Computed values

the gas-phase dissociation GaH2(OSiMe3) → GaH(OSiMe3) + H
functional: ωB97M-V//ωB97X-D3(BJ)
remark: not checked against measurements
bond dissociation energy at 0 K: 3.33 eV

gas-phase dissociation AlMeBr → AlMe + Br
functional: r2SCAN-D4//ωB97X-D3(BJ)
remark: not checked against measurements
bond dissociation energy at 0 K: 3.30 eV

gas-phase dissociation InMe2(CH2Ph) → InMe(CH2Ph) + CH3
functional: ωB97M-V//ωB97X-D3(BJ)
remark: not checked against measurements
bond dissociation energy at 0 K: 2.69 eV

the gas-phase dissociation Al(vinyl) → Al + C2H3
functional: CCSD(T)//ωB97X-D3(BJ)
remark: not checked against measurements
bond dissociation energy at 0 K: 3.42 eV

gas-phase dissociation Br2 → Br + Br, parent molecule: bromine
functional: CCSD(T)//ωB97X-D3(BJ)
remark: not checked against measurements
bond dissociation energy at 0 K: 1.84 eV

gas-phase dissociation In(CH2SiMe3)Cl2 → InCl2 + CH2SiMe3
functional: r2SCAN-D4//ωB97X-D3(BJ)
remark: not checked against measurements
bond dissociation energy at 0 K: 2.50 eV

gas-phase dissociation TaCl5(thf) → TaCl4(thf) + Cl, thf: tetrahydrofuran
functional: r2SCAN-D4//ωB97X-D3(BJ)
remark: not checked against measurements
bond dissociation energy at 0 K: 3.88 eV

vapor-phase elimination of atomic I from GeCl<sub>2</sub>I to give GeCl<sub>2</sub>
functional: CCSD(T)//ωB97X-D3(BJ)
remark: not checked against measurements
bond dissociation energy at 0 K: 0.71 eV

separation of gas-phase Al(SH) into neutral Al and SH fragments
functional: B2GP-PLYP-D3(BJ)//ωB97X-D3(BJ)
remark: not checked against measurements
bond dissociation energy at 0 K: 3.86 eV

gas-phase dissociation Ru(C4H6) → Ru + 1,3-C4H6, ligand: butadiene
functional: ωB97M-V//ωB97X-D3(BJ)
remark: not checked against measurements; an atom's spin-orbit lowering may be too small
bond dissociation energy at 0 K: 2.31 eV

vapor-phase elimination of atomic Cl from WCl<sub>3</sub>Br<sub>2</sub> to give WCl<sub>2</sub>Br<sub>2</sub>
functional: B2GP-PLYP-D3(BJ)//ωB97X-D3(BJ)
remark: not checked against measurements
bond dissociation energy at 0 K: 2.85 eV

gas-phase dissociation In(EtCp)Me → InMe + EtCp
functional: r2SCAN-D4//ωB97X-D3(BJ)
remark: not checked against measurements
bond dissociation energy at 0 K: 1.20 eV

the gas-phase dissociation MoCp(NH2) → MoCp + NH2
functional: CCSD(T)//ωB97X-D3(BJ)
remark: not checked against measurements
bond dissociation energy at 0 K: 4.39 eV

vapor-phase elimination of atomic F from CHF<sub>2</sub>I to give CHFI
functional: ωB97M-V//ωB97X-D3(BJ)
remark: not checked against measurements
bond dissociation energy at 0 K: 4.99 eV

gas-phase dissociation nPrCHO → CH2CH2CHO + CH3, parent molecule: butanal
functional: CCSD(T)//ωB97X-D3(BJ)
remark: not checked against measurements
bond dissociation energy at 0 K: 3.77 eV

gas-phase dissociation ZnEtF → ZnEt + F
functional: r2SCAN-D4//ωB97X-D3(BJ)
remark: not checked against measurements
bond dissociation energy at 0 K: 5.44 eV

vapor-phase elimination of atomic F from InF<sub>2</sub>(OH) to give InF(OH)
functional: r2SCAN-D4//ωB97X-D3(BJ)
remark: not checked against measurements
bond dissociation energy at 0 K: 4.36 eV

vapor-phase elimination of atomic I from SnHI<sub>2</sub> to give SnHI
functional: ωB97M-V//ωB97X-D3(BJ)
remark: not checked against measurements
bond dissociation energy at 0 K: 1.29 eV

the gas-phase dissociation SiH3Br → SiH3 + Br
functional: PBE0-D3(BJ)//ωB97X-D3(BJ)
remark: not checked against measurements
bond dissociation energy at 0 K: 3.85 eV

gas-phase dissociation GaBr3(NHMe2) → GaBr2(NHMe2) + Br
functional: PBE0-D3(BJ)//ωB97X-D3(BJ)
remark: not checked against measurements
bond dissociation energy at 0 K: 3.84 eV

the gas-phase dissociation TaOCl2 → TaCl2 + O
functional: r2SCAN-D4//ωB97X-D3(BJ)
remark: not checked against measurements; a ground state's spin is unsure
bond dissociation energy at 0 K: 8.24 eV

vapor-phase elimination of atomic F from SnF(OH)<sub>2</sub> to give Sn(OH)<sub>2</sub>
functional: ωB97M-V//ωB97X-D3(BJ)
remark: not checked against measurements
bond dissociation energy at 0 K: 2.88 eV

the gas-phase dissociation CH2FCHF → CH2FCH + F, parent molecule: 1,2-difluoroethyl radical
functional: r2SCAN-D4//ωB97X-D3(BJ)
remark: not checked against measurements; a ground state's spin is unsure
bond dissociation energy at 0 K: 5.15 eV

Mg–H bond in gas-phase MgH
functional: ωB97M-V//ωB97X-D3(BJ)
remark: not checked against measurements
bond dissociation energy at 0 K: 1.15 eV